Q: What does r2SCAN meta-GGA give for InGaZnO$_4$ in the R3m structure with 6.25% Br occupancy of the O positions (dopant density 3.1×10²¹ cm⁻³) (crystal with Ga and Zn in separate layers, periodic array of neutral dopants, site beside 1 Ga and 3 Zn, at the undoped r2SCAN lattice, a competing form, moved to the site beside 1 Zn and 3 In, site symmetry 3m) (remark: not checked against measurements)?
A: The energy relative to the preferred form with site symmetry 3m is 0.43 eV, the mean nearest-neighbor distance of Br is 2.503 Å, the shortest nearest-neighbor distance of Br is 2.257 Å, the longest nearest-neighbor distance of Br is 2.585 Å and the displacement of Br from the lattice site is 0.34 Å.